DFT results

r2SCAN predicts that the O_F defect (site 1 of 2) in rhombohedral Li5HF4 (space group R-3m) (1-in-16 replacement) has a M_tot per cell of 1 Bohr magnetons and a largest on-site spin moment of 0.361 Bohr magnetons.
r2SCAN predicts that a neutral V vacancy in Mg2VO3 (space group Immm) (48-atom cell) has a M_tot per cell of 1.097 Bohr magnetons and a largest on-site spin moment of 2.294 Bohr magnetons.
r2SCAN+rVV10 gives S substituting for O in LiLa2FeO6 (space group R-3) (1 in 24) (remark: not the ground state) a M_tot per cell of 12 Bohr magnetons and a largest on-site spin moment of 2.472 Bohr magnetons.
HSE06 gives the V_Mg (q = 0) defect (next to 3 S and 1 Se) in monoclinic Cd3Mg2SSe4 (space group Cm) (30-site supercell) (remark: doubtful) a M_tot per cell of 2 Bohr magnetons.
r2SCAN predicts that the V_Si (q = 0) defect in monoclinic SnZn2Si2O8 (space group C2/m) (26-site supercell) has a M_tot per cell of 4 Bohr magnetons and a largest on-site spin moment of 0.821 Bohr magnetons.
r2SCAN predicts that the V_As (q = 0) defect (site 3 of 5) in monoclinic Al7InP3As5 (space group Cm) (48-site supercell) has a M_tot per cell of 1 Bohr magnetons and a largest on-site spin moment of 0.090 Bohr magnetons.
HSE06 predicts that the Sc_Mn (q = 0) defect in orthorhombic Rh6MnSc (space group Pmmm) (32-site supercell) has a M_tot per cell of 4.352 Bohr magnetons and a largest on-site spin moment of 4.252 Bohr magnetons.
r2SCAN+D3(BJ) predicts that Li substituting for Se (site 2 of 2) in γ-GaSe (space group R3m) (1 in 14) has a M_tot per cell of 1 Bohr magnetons and a largest on-site spin moment of 0.087 Bohr magnetons.
BEEF-vdW predicts that the La_Ca defect in hexagonal Co5Ca (space group P6/mmm) (1-in-6 replacement) (remark: doubtful) has a M_tot per cell of 46.57 Bohr magnetons.
PBEsol predicts that the Bi_Se defect (site 1 of 2) in triclinic AlGaMgSe2Te2 (space group P1) (1-in-10 replacement) has a M_tot per cell of 1 Bohr magnetons and a largest on-site spin moment of 0.257 Bohr magnetons.
PBEsol predicts that P substituting for Se in La2Se3 (space group R-3c) (16.7% P) has a M_tot per cell of 1 Bohr magnetons and a largest on-site spin moment of 0.277 Bohr magnetons.
PBEsol predicts that the Re_Sc defect in wolframite-type scandium orthotantalate (1-in-4 replacement) has a M_tot per cell of 2 Bohr magnetons.
AM05 predicts that the C_O defect (next to 4 La) in lanthanum zirconium oxide pyrochlore (1-in-28 replacement) has a M_tot per cell of 1.999 Bohr magnetons and a largest on-site spin moment of 0.707 Bohr magnetons.
PBEsol gives the V_H (q = 0) defect in cubic K4H3F (space group Pm-3m) (32-site supercell) a M_tot per cell of 1 Bohr magnetons and a largest on-site spin moment of 0.011 Bohr magnetons.
AM05 predicts that the Te_i (q = 0) defect in hexagonal Mo6CaTe6 (space group P-6) (26-site supercell) (remark: doubtful: the moment doesn't fit the electron count, so bands are partly filled on this k-mesh) has a M_tot per cell of 0.992 Bohr magnetons and a largest on-site spin moment of 0.261 Bohr magnetons.
HSE06 gives the Si_As defect (site 3 of 3) in tetragonal Cu2U2As3O (space group P4/nmm) (8.33% Si-doped) a M_tot per cell of 17.25 Bohr magnetons and a largest on-site spin moment of 1.985 Bohr magnetons.
r2SCAN+rVV10 predicts that the Ti_Lu defect in rhombohedral LuLiC2O6 (space group R-3) (1-in-4 replacement) has a M_tot per cell of 1 Bohr magnetons and a largest on-site spin moment of 0.805 Bohr magnetons.
PBEsol predicts that the V_Al (q = 0) defect in orthorhombic AlBNP (space group Pmc2_1) (64-site supercell) (remark: doubtful: the cell isn't fully relaxed) has a M_tot per cell of 1.093 Bohr magnetons and a largest on-site spin moment of 0.205 Bohr magnetons.
PBEsol gives the P_C defect (next to 1 H) in monoclinic ZnC4H2O4 (space group C2/c) (6.25% P-doped) a M_tot per cell of 1 Bohr magnetons and a largest on-site spin moment of 0.135 Bohr magnetons.
rVV10 gives V substituting for W (site 1 of 3) in W2SeTe3 (space group P-6m2) (1 in 12) (remark: doubtful) a M_tot per cell of 0.128 Bohr magnetons and a largest on-site spin moment of 0.081 Bohr magnetons.
r2SCAN+SOC gives the Te_Br defect (site 1 of 2) in orthorhombic Cs4HBr3 (space group Cmmm) (16.7% Te-doped) (remark: doubtful: the moment doesn't fit the electron count, so bands are partly filled on this k-mesh) a M_tot per cell of 0.646 Bohr magnetons, a largest on-site spin moment of 0.288 Bohr magnetons and a magnitude of the largest atomic orbital magnetic moment of 0.065 Bohr magnetons.
PBEsol predicts that a neutral Mn-on-Fe antisite in Mn2FeTaO6 (space group R3) (40-atom cell) has a M_tot per cell of 21 Bohr magnetons and a largest on-site spin moment of 4.004 Bohr magnetons.
WC predicts that a neutral H interstitial in Na2SrPbCl6 (space group R3) (40-atom cell) has a M_tot per cell of 1 Bohr magnetons and a largest on-site spin moment of 0.220 Bohr magnetons.
r2SCAN+rVV10 gives the As_S defect in tetragonal Li2K2SSe (space group P4mm) (1-in-4 replacement) a M_tot per cell of 1 Bohr magnetons and a largest on-site spin moment of 0.461 Bohr magnetons.
r2SCAN predicts that the V_Ag (q = 0) defect in cubic AgScCs2F6 (space group Fm-3m) (40-site supercell) has a M_tot per cell of 1 Bohr magnetons and a largest on-site spin moment of 0.243 Bohr magnetons.
TASK gives the Zn_Tl defect (next to 3 F and 3 O) in rhombohedral Tl3TeO3F3 (space group R3) (1-in-9 replacement) a M_tot per cell of 1.003 Bohr magnetons and a largest on-site spin moment of 0.259 Bohr magnetons.
vdW-DF-C09 predicts that a neutral Te vacancy in ScTeI (space group P3m1) (27-atom cell) has a M_tot per cell of 2 Bohr magnetons and a largest on-site spin moment of 0.426 Bohr magnetons.
WC predicts that the Sr_Lu defect in scheelite lutetium vanadate (1-in-4 replacement) has a M_tot per cell of 0.996 Bohr magnetons and a largest on-site spin moment of 0.149 Bohr magnetons.
LDA predicts that the Mn_Ga defect in hexagonal gallium monotelluride (1-in-16 replacement) has a M_tot per cell of 4.04 Bohr magnetons and a largest on-site spin moment of 3.767 Bohr magnetons.
optB88-vdW predicts that the Nb_Se defect (site 1 of 2) in beta-selenious anhydride (1-in-8 replacement) has a M_tot per cell of 1 Bohr magnetons and a largest on-site spin moment of 0.706 Bohr magnetons.
PBEsol gives the Mg_Al defect in monoclinic aluminum orthoniobate (AlNbO4) (space group P2/c) (1-in-8 replacement) (remark: doubtful: the moment doesn't fit the electron count, so bands are partly filled on this k-mesh) a M_tot per cell of 0.568 Bohr magnetons and a largest on-site spin moment of 0.027 Bohr magnetons.
PBEsol predicts that a neutral Ag interstitial in AuAgF6 (space group P312) (24-atom cell) has a M_tot per cell of 1 Bohr magnetons and a largest on-site spin moment of 0.163 Bohr magnetons.